First-principles data

We ran LAK on r2SCAN geometries on an O atom (bonded to 1 Ga and 2 Zn; 1.67 Å from the defect) at interstitial H (charge -1; as a hydroxyl; nearest metals Zn at 2.4 Å, Ga at 2.5 Å, Ga at 2.7 Å, Zn at 2.9 Å and Zn at 2.9 Å) in amorphous form of InGaZnO4 (remark: such values missed their lab check; a learned potential made the glass; it may ionize in a larger cell; metals trap two of the electrons, and in HSE06 such forms are almost never as stable as charge +1) and found that its ¹⁷O QCC (C_Q) is 3.84 MHz.